Formula; Symmetry; System; measured; Functional; Remark; Computed E_gap [eV]
C22H12N2O2S; P-1; pressure: 2 GPa; -; rVV10; -; 0.72
Kr; Im-3m; -; Kr (solid, Fm-3m): band gap = 11.61 eV; HSE06+D3; -; 8.64
sodium selenide Na2Se5; C2/m; [001]–[010] shear strain: +1.5%; -; LDA+SOC; -; 0.24
MgHg2ZnTe4; P-4m2; -0.5% uniaxial strain along [001]; -; r2SCAN+rVV10+SOC; -; 0.48
chromium molybdenum nitride CrMoN2; P4/mmm; -; -; r²SCAN; doubtful; 0.00
V-In compound V3In; P4/mmm; -; V3In (phase not stated): band gap = 0 eV (a metal, no gap); HSE; -; 0.00
Hf-Fe-Cu compound Hf5Fe4Cu; P4/mmm; -; -; optB88-vdW; -; 0.00
Mo-Mn-Al compound MoMn2Al5; I4/mmm; -1.5% [100] uniaxial strain; -; HSE; -; 0.00